First-principles data

Task: estimate the PBE0@PBE result for a (010)-oriented surface of GeSi₂N₄ (No. 11) (5.9-Å-thick slab).
Answer: electron affinity 3.82 eV

Task: estimate the HSE06@PBE result for a (11-20) film of YAlO3 (about 11 Å thick, with Se for the outermost O).
Answer: electron affinity 3.75 eV

Q: What does GGA-PBEsol give for a (100)-oriented surface of In₂AlP₃ (No. 44) (8.1-Å-thick slab)?
A: The electron affinity is 4.10 eV.

Q: What does rVV10 give for a 2D slab of ZrTiP₂Cl₂ (No. 6) (layer number N = 1) (remark: doubtful)?
A: The electron affinity is 4.85 eV.

Task: estimate the revPBE result for a (010)-oriented surface of HfSiO₄ (No. 65) (6.5-Å-thick slab).
Answer: electron affinity 5.06 eV

Q: What does GGA-PBE give for a 2D slab of 1T-PtSSe (2-layer) (remark: doubtful)?
A: The electron affinity is 5.36 eV.

Q: What does BLYP give for a (112̄0)-oriented surface of KSn₂AsBr₂ (No. 187) (8.3-Å-thick slab)?
A: The electron affinity is 3.22 eV.

Task: estimate the PBEsol+D3 result for a (010)-oriented surface of CaMgC₄ (No. 8) (5.5-Å-thick slab).
Answer: electron affinity 3.51 eV